Simulation summary

- bare amorphous Al2O3, ligand transfer O* + COCl2 → O-COCl* + Cl*, which hands Cl to a top Al atom (originally bonded to 3 O), 1.11 nm² cell: RPBE//r2SCAN+rVV10 (remark: not checked against measurements; a higher saddle may lie on the way; one patch of a glass that a learned potential made; the ligand ends on another atom; the saddle covers only a later part of the step; the saddle covers only part of the step) backward reaction barrier 1.68 eV
- α-quartz silica, S-C pair (S_O–C_Si), ground-state configuration in each charge state: r2SCAN (remark: not checked against measurements) P_min (q = 0), lowest principal value of the elastic dipole tensor Pij (P > 0 for expansion) -6.2 eV, intermediate eigenvalue of the elastic dipole tensor in charge state 0 (positive for lattice expansion) -2.1 eV, maximum eigenvalue of the elastic dipole tensor Pij for q = 0 (positive = expansive) 4.1 eV
- Cu (copper) (Fm-3m, no. 225), Co_Cu-N_i pair, 108-site cell, d_pair = 4.03 Å, 1 host neighbor in common, CN(N–Cu) = 6: r2SCAN (remark: a lower filling of the d orbitals may be missing) local magnetic moment on Co 1.87 Bohr magnetons, local magnetic moment on N 0.00 Bohr magnetons
- gaseous AlCl(NEtMe), name: chloro(ethylmethylamido)aluminium: binary-encounter-Bethe (BEB) theory on G0W0 levels//ωB97X-D3(BJ) (remark: this method missed its lab check) peak value of the total electron ionisation cross-section Q_ion 18.1 Å²
- InGaZnO4 (IGZO), O primary knock-on atom (PKA), layered, Ga/Zn-ordered structure, axes b < a < c, bonded to 3 In and 1 Zn, 182-atom cell at 0 K, kicked along [-0.74 1 -0.52], 51° from pointing at a bonded neighbour, on a line that passes 0.7 Å from the Ga atom 3.8 Å ahead, one trajectory after a recoil of 17.2 eV: r2SCAN molecular dynamics (remark: may be off, as a trajectory didn't conserve energy well) PKA displacement at t = 3.12 fs 0.45 Å, PKA displacement at t = 3.91 fs 0.55 Å, PKA displacement at t = 5.49 fs 0.77 Å, PKA displacement at t = 8.8 fs 1.19 Å, PKA displacement at t = 12.37 fs 1.60 Å, PKA displacement at t = 18.28 fs 2.20 Å
- [Sn(C6H5O2)(H2O)2]⁺ cation in water, distorted seesaw, singlet, ligand bound by 1 phenolic O and 1 phenolic OH, protonated at coordinated phenolic O; ligand, in any protonation state: catecholate: ωB97M-V/SMD//B3LYP-D4 with no outer waters orbital energy of the HOMO -8.183 eV, E_LUMO (possibly a diffuse state) 0.478 eV, solvation free energy (continuum model) -314.0 kJ/mol, electric dipole moment with respect to the center of mass 12.58 D
- Sc adatom on freestanding h-BN (monolayer) with a four-atom pore, made by removing one N and its three neighbours, with each of the 6 rim atoms capped by a single H: RPBE on r2SCAN+rVV10 geometries (remark: the same calculation in r2SCAN+rVV10 missed its lab check) energy at the penetration transition state, referenced to the free atom 0.90 eV, transition-state energy for passing through the sheet, relative to an adatom on the pristine sheet 0.83 eV
- reaction Al(CH3)2(Cp)* → Al(CH3)(Cp)* + CH3* on Al-terminated D023-ZrAl3(110): optB88-vdW//rev-vdW-DF2 (remark: this method puts whole depositions too far uphill) reaction energy with each species adsorbed separately -0.08 eV
- CH3N(CH3)CH2C(CH3)O_ad on the NiAl(110) facet terminated by both Al and Ni and already bearing O adatoms at an areal density of 6.4 nm⁻², periodic surface cell of 0.94 square nanometres: rev-vdW-DF2 (remark: the surface itself rearranges; the layer rearranges into a higher form than its reference, and a lower one may exist; the search may have missed a lower arrangement of the layer) nearest-neighbour C_ads–Ni_surf distance 2.00 Å, nearest-neighbour O_ads–Al_surf distance 1.90 Å, nearest-neighbour N_ads–Al_surf distance 2.12 Å, longest intra-adsorbate C-C bond length 1.54 Å, d(C–O) in the adsorbate 1.50 Å, longest intra-adsorbate C-N bond length 1.50 Å
- clean (101) facet of anatase-phase TiO2, ordered monolayer of the phosphonic acid C11H23O3P (R-PO(OH)2 → RPO3H* + H*, R = undec-10-enyl, H* on a surface anion), 3.45 molecules per square nanometre, with 2 in the computational cell: r2SCAN+rVV10 on rev-vdW-DF2 geometries (remark: not checked against measurements) average reaction energy per adsorbate (uncoated surface and gas as reference, negative = favourable) -3.13 eV
- fully strained Si0.5Ge0.5 on Si(001), Si atom (bonded to 2 Si at 2.36 to 2.49 Å and 1 Ge at 2.40 Å; 2.0 Å from the defect's centre; 2.1 Å into the Si0.5Ge0.5 from the interface) at a Ge vacancy (charge 0; 3.5 Å into the Si0.5Ge0.5 from the interface) in a stack: PBEsol ΔSCF on HSE06 geometries (remark: atoms' shifts narrowly missed their lab check; one small model of the interface; the frozen core made Si's shifts 12% too large in test molecules) Si 2p CLS vs. the mean BE in the defect-free Si0.5Ge0.5 interior -0.03 eV, initial-state contribution to the Si 2p core-level shift relative to the mean line position inside defect-free Si0.5Ge0.5 0.35 eV, Si 2p final-state shift vs. the average peak position in the interior of the pristine Si0.5Ge0.5 -0.38 eV
- extra Mo atom in ordinary-density amorphous SiO2 built by bond switching, charge state +3, EF at midgap, averaged over the lowest-energy site of each cell: HSE06 on r2SCAN geometries (remark: not checked against measurements; the glass is a bond-switching model) E_sol vs. isolated Mo atom 2.12 eV
- InP (indium phosphide), K-for-In substitution (K_In), relaxed off-site K configuration, -2 charge state: PBEsol K–P distance for the 3 nearest P atoms among the neighbors of K and of its initial site 2.93 Å, K–P bond-stretching force constant k (3 closest P among the neighbours of K and of its original site) 2.7 eV/Å², distance r(K–P) to the 4th nearest P (counting atoms neighbouring K or its site before relaxation) 2.99 Å, stretching constant k(K–P) for the 4th nearest P among atoms neighboring K or its starting site 2.6 eV/Å²
- single oxygen vacancy co-decorated with H and F near the amorphous SiO2/amorphous InGaZnO4 heterointerface, depth in a-InGaZnO4 = 3.3 Å, relative to interface 1: r2SCAN (remark: one site in one model; includes a wider rearrangement of the stack; a lower structure may be missing; not checked against measurements) ΔEb (positive if bound) vs. free H and F atoms, charge +2 in both initial and final states 7.70 eV, binding energy (positive if bound) relative to free H and F atoms, Fermi level at the VBM of amorphous InGaZnO4 7.70 eV, energy to remove one H and one F atom to the free-atom limit, Fermi level at the a-InGaZnO4 midgap 7.70 eV, Eb relative to isolated H and F atoms, one each (Eb > 0 if bound), EF at the conduction band minimum of a-InGaZnO4 7.70 eV
- bare RuO2(110), ordered monolayer of the carboxylic acid C7H6O2 (R-COOH → RCOO* + H*, R = phenyl, H* on a surface anion), 2.55 molecules per nm², 1 per cell: rev-vdW-DF2 (remark: not checked against measurements; r2SCAN+rVV10's magnetism here may be an artefact; without spin, though the layer may be magnetic) average reaction energy per adsorbate (uncoated surface and gas as reference, negative = favourable) -2.89 eV, areal reaction energy ΔE/A (uncoated surface and gas as reference, ΔE < 0 favorable) -7.4 eV/nm²
- 2H-MoTe2 (space group P63/mmc) doped with 1.6×10²¹ cm⁻³ rhenium occupying 12.5% of the molybdenum sites, bulk layered host, neutral dopants in periodic supercell geometry, lattice held at undoped r2SCAN+rVV10 values, site sym. mm2, w/o SOC: r2SCAN on r2SCAN+rVV10 geometries (remark: not checked against measurements; another form is close in energy, and other methods may prefer it) ΔE_VBM (doped minus undoped, host cores aligned) -0.072 eV, VBM spectral weight 95 %, fraction of the valence band edge state on rhenium 6.8 %, valence-band-edge spin splitting ΔEv (minority − majority) 0.079 eV
- interstitial O near the interface of amorphous ZrO2 on amorphous SiO2, 0.6 Å into the amorphous ZrO2 from interface 1, bonded to 2 O at charge +2, bonded to 2 Si + 1 Zr at charge -2, Fermi level at the VBM of amorphous ZrO2, against O2 molecules: HISS (remark: one site in one model; its depth differs with its charge; not checked against measurements) defect formation energy in charge state +2 -1.57 eV
- hydroxylated monoclinic ZrO2(001) surface (7.5 bridging OH/nm²), surface Zr atom (bonded to 6 O, and to O of the adsorbate; 1.1 Å below the adsorbate-free surface's top heavy atom) beside the adsorbed product of the step O-H* + Ti(OiPr)4 → O-Ti(OiPr)3* + iPrOH, 0.93 nm⁻² coverage: PBEsol ΔSCF on r2SCAN+rVV10 geometries (remark: its lab check passed, but had no case like this; the product may have lower forms; less sure for a transition metal in a compound) Zr 3d5/2 chemical shift referenced to the substrate's own Zr 3d5/2 line -0.12 eV
- Ge (germanium), Si–vacancy pair (V_Ge–Si_Ge), spin-polarized, total moment 1 μB at charge state -1 and 2 μB at charge state -2: HSE06 + one-dimensional multiphonon theory (remark: the spin is unsure; the pair isn't bound at some charges; the carrier changes its orbital on the way; other routes probably dominate; such values missed their lab check badly, and real capture can be far faster) electron-capture cross section of the -1 charge state at 300 K, direct multiphonon process 9.8e-19 cm², electron-capture cross section of the -1 charge state at 150 K, direct multiphonon process 4.6e-21 cm², electron-capture cross section of the -1 charge state at 450 K, direct multiphonon process 8.4e-18 cm², electron capture coefficient Cn at 300 K by direct multiphonon capture, initial charge state -1 2.5e-11 cm³/s, apparent activation energy for thermally activated electron capture, from σn(T) near 300 K, capture at charge -1 0.16 eV
- interstitially incorporated Mo in amorphous Sc2O3, EF = Eg/2 above the VBM: r2SCAN+rVV10 on r2SCAN geometries (remark: not checked against measurements; a learned potential made the glass) charge state with the lowest formation energy 4 e
- zinc-blende-type AlN alloyed with Be and Hf at cation fractions of 12.5% and 12.5%, respectively, σ = 0, single SQS configuration, Al36Be6Hf6N48: PBEsol (remark: not checked against measurements) energy above the wurtzite phase 41.3 meV per formula unit
- SiC (silicon carbide) (F-43m, no. 216), under [211] uniaxial tensile stress: HSE06 on r2SCAN geometries (remark: on a coarse k-mesh that may miss the band edges) band-gap energy at the highest point of the r2SCAN stress–strain curve 1.80 eV
- intermediate formed when CoCl2 undergoes gas-phase ligand exchange with Al(C2H5)3 to yield Co(C2H5)Cl and Al(C2H5)2Cl, quartet, with both the old and the new bonds: r2SCAN-D4//ωB97X-D3(BJ) (remark: not checked against measurements) relative enthalpy ΔH at 298 K (isolated reactants taken as zero) -148.4 kJ/mol
- wurtzite ZnO (P63mc), K on Zn's site, charge 0, spin 1/2, about Cs symmetry, nucleus: Zn with 4 O at 1.96 to 1.99 Å, 3.34 Å from the atom with the most spin, mean of 2 alike: r2SCAN on HSE06 geometries (remark: the isotropic part lacks core polarization) ⁶⁷Zn Fermi contact parameter a -2.66 MHz, ⁶⁷Zn anisotropic hyperfine constant b (A∥ = a + 2b) -0.24 MHz
- a shorted capacitor of polar (Pca21) Hf0.5Zr0.5O2 (001) between O-ended RuO2(100) electrodes, 8 cation planes thick, ordered alloy, rutile RuO2 strained to fit the film, abrupt single-domain model, polarization counted from cubic fluorite, with 1/2 N added for each outermost cation at its top interface, polarized toward the top interface: r2SCAN+rVV10 (remark: not checked against measurements; sensitive to spin) electric displacement field at the center of the film 51.7 μC/cm2
- amorphous Ga-Zn mixed oxide with a molar Ga-to-Zn ratio of 2:1, O atom (neighbours Ga at 1.92 Å (which has 4 O), Ga at 1.98 Å (3 O), Ga at 2.03 Å (5 O), Zn at 2.18 Å (4 O); 2.8 Å from the defect) at interstitial H (charge -1; as H on metal; nearest metals Ga at 1.5 Å, Ga at 3.3 Å, Zn at 3.3 Å, Ga at 3.3 Å and Ga at 3.4 Å): r2SCAN (remark: such values missed their lab check; a learned potential made the glass; usually not the lowest form at this charge; includes a lasting rearrangement of the glass; the sign means little, as η is near 1) ¹⁷O quadrupole coupling C_Q (eQV_zz/h) 2.35 MHz, quadrupolar asymmetry 0.92
- alpha-Ga2O3 (R-3c), Re on Ga's site: r2SCAN with HSE06 band edges (remark: spin-orbit coupling matters here, and is left out; less sure for a partly filled d or f shell; the host's gap may be too narrow) (+3/+2) thermodynamic transition level above the valence band edge 1.81 eV, (+3/+2) thermodynamic transition level below the conduction band edge 2.83 eV, (+2/+1) thermodynamic transition level above the valence band edge 2.29 eV, (+2/+1) thermodynamic transition level below the conduction band edge 2.35 eV
- tetragonal STO (I4/mcm, no. 140), H-Mg pair (H_i–Mg_Ti), charge -1, Cs symmetry, local vibrational mode: the 2nd highest of 3, a bend or wag of H across its bond to O: PBEsol at r2SCAN's lattice (remark: the perfect host has unstable modes in r2SCAN) harmonic vibrational wavenumber 974 1/cm
- GaN (gallium nitride), F-Sc pair (F_i–Sc_Ga), spin-polarized, total moment 0 μB at charge state +1 and 1 μB at charge state 0: DD-r2SCAN (remark: the same atoms are lower as another defect; one charge is never the lowest (negative U)) (+1/0) thermodynamic transition level above the valence band edge 0.65 eV, (+1/0) thermodynamic transition level below the conduction band edge 3.04 eV
- SiCl4 adsorbed on Si-terminated CoSi2(111) precovered with 6.3 CH2CHCH2 per nm², 1.12 nm² cell: rev-vdW-DF2 (remark: the surface itself rearranges; the search may have missed a lower arrangement of the layer) Bader charge on the adsorbate (net) 0.00 e, work function shift upon adsorption 0.00 eV, upper end of the adsorbate's harmonic vibrational spectrum 589 1/cm
- Ti (titanium) (P63/mmc, no. 194), freestanding (0001) thin film (t = 0.93 nm), 4-atomic-layer-thick film: r2SCAN (remark: the relaxation wasn't fully converged; magnetic here, unlike the bulk, perhaps spuriously; functionals differ widely on its moments) DOS at EF 0.825 states/(eV atom)
- InAlP2:Cd (P-4m2, 12.5% of In sites, [Cd] = 1.4×10²¹ cm⁻³), neutral dopants arranged periodically in an ordered alloy, fixed undoped r2SCAN cell, without spin-orbit interaction: LAK on r2SCAN geometries (remark: not checked against measurements) Γ→Z conduction valley energy at fraction 0.21 relative to the conduction band edge (undoped host) 0.137 eV, doping-induced change in the energy of the electron valley at 0.21 along the Γ→Z line above the conduction band edge -0.003 eV, R-valley energy referenced to the CBM in the undoped host 0.324 eV, doped-minus-undoped energy of the conduction valley at R relative to the conduction band edge 0.002 eV